Calculated properties

Compound & Space group & Case & Functional & Remark & Result \\
\hline
Cu5Si & P-62m & -1% uniaxial strain along [11-20] & HISS & - & DOS near E$_{F}$ (about ±0.2 eV) 0.230 states/eV per atom; strain energy 0.391 meV/atom; axial stress under uniaxial loading (tensile positive) -0.198 GPa \\
trigonal Mn$_{3}$Mg$_{3}$Se$_{4}$Te$_{2}$ & P3m1, #156 & (0001) biaxial strain, ε = +2% & r2SCAN & not the ground state & largest on-site spin moment 4.551 μ_B; strain energy 5.458 meV/atom; avg. in-plane stress (+ = tension) 1.534 GPa \\